First-principles data

crystal	symmetry	functional	Eg (r2SCAN+SOC) [eV]	observed
Bi14Mo5O36	C2	r2SCAN+SOC	2.75	-
Rb2BaPa2O7	I4/mmm	r2SCAN+SOC	3.03	-
CdVO3Cl	Pnma	r2SCAN+SOC	2.95	-
C13H15BrF4N2	Cc	r2SCAN+SOC	3.20	-
C2H6N4O4PRb	Fdd2	r2SCAN+SOC	5.96	-
cubic aluminium fluoride	-	r2SCAN+SOC	8.65	AlF3 (R-3c): band gap 11.0 eV (approximate value)
Ca3Pb(CO3)4	R32	r2SCAN+SOC	3.96	-
YbSnI4	P2/m	r2SCAN+SOC	0.18	-